## amorphous In-Ga-Zn oxide (In:Ga:Zn = 2:3:1), O atom (bonded to 3 Ga; 2.68 Å from the defect) at an O vacancy with one H 2.9 Å away (charge -1; as H on metal; the missing O was bonded to 2 In and 2 Ga; the metals nearest to the vacant site are Zn at 0.9 Å, In at 2.2 Å, In at 2.4 Å, Ga at 2.6 Å and Zn at 3.4 Å)
r2SCAN results
remark: not checked against measurements; a learned potential made the glass; metals trap two of the electrons, and in HSE06 such forms are almost never as stable as charge +1; without the cell's charged background, about 0.2 eV higher per unit of positive charge; with the core hole its sign may differ
initial-state ΔBE(O 1s) vs. the O mean in the defect-free film: 0.10 eV
O 1s binding energy shift in the initial-state approximation, relative to the same atom without the defect: -0.05 eV

## zincblende silicon carbide, Cl atom occupying a C lattice site, μ_tot(q = +3) = 0 μB, μ_tot(q = +2) = 1 μB
HISS results
remark: such values missed their lab check
vertical optical emission energy, conduction band to defect, charge +3 before capture: 0.71 eV
vertical electron photoionization energy of the defect in charge state +2: 0.98 eV
vertical PL energy, valence band hole captured by the defect at q = +2: 1.77 eV
vertical valence-band-to-defect transition energy, initial charge +3: 2.05 eV

## Si(100)-(2×1):H with one H per dimer atom, etch step (*Si)SiBr3 + Br2(g) → *SiBr + SiBr4(g) (Br2 breaking the last Si-Si back bond; once the site has reacted with 2 HBr), A_cell = 1.18 nm²
r2SCAN+rVV10 results
remark: not checked against measurements
adsorption energy ΔE_ads of the unreacted species (more negative = more strongly bound): -0.35 eV

## titanium monosilicide (Pnma, #62), vacancy-O pair (V_Ti–O_i)
PBEsol results
remark: not checked against measurements
ΔEf relative to the most stable O site (Ti-rich limit set by E_f = 0 for a native defect): 5.51 eV
ΔEf relative to the most stable O site (Si-rich limit set by E_f = 0 for a native defect): 0.00 eV
E_f − E_f,min for O sites at mid-range chemical potentials: 2.18 eV

## C (Fd-3m), Hg on C's site, charge 0, spin 1, about C2v symmetry, nucleus: C with 4 C at 1.51 to 1.55 Å, 4.61 Å from the atom with the most spin, mean of 4 alike
DD-PBE0 on HSE06 geometries results
carbon-13 contact hyperfine coupling: 8.68 MHz
dipolar ¹³C hyperfine coupling constant T (A∥ = a_iso + 2T): 1.22 MHz
Voronoi spin population of the atom: 0.018 electrons

## beryllium oxide (P63mc, #186), B4 structure, tensile axis ∥ [2-1-10], uniaxial stress state
HSE06 on r2SCAN geometries results
remark: past the first instability in r2SCAN; on a coarse k-mesh that may miss the band edges
band-gap energy at the highest point of the r2SCAN stress–strain curve: 7.48 eV

## alpha-quartz silica (P3221, #154), interstitial F, μ_tot(q = 0) = 1 μB, μ_tot(q = -1) = 0 μB
DD-r2SCAN results
remark: from an extrapolated curve; such barriers missed their lab check, and real ones can be far lower
classical hole capture barrier at charge -1 from the configuration coordinate diagram: 1.36 eV

## monoclinic zirconia, Tc atom occupying a Zr lattice site, μ_tot(q = -2) = 1 μB, μ_tot(q = -3) = 2 μB
DD-r2SCAN results
remark: the spin is unsure; a lower electronic state was found; one charge is never the lowest (negative U); one vibration describes it poorly; such values missed their lab check
Huang–Rhys S of the final charge state -2 after a vertical transition at the geometry of charge state -3: 67
effective vibrational energy ħΩ of the charge -2 state along the -2/-3 configuration coordinate: 25 meV
effective vibrational energy ħΩ of the charge -3 state along the -2/-3 configuration coordinate: 26 meV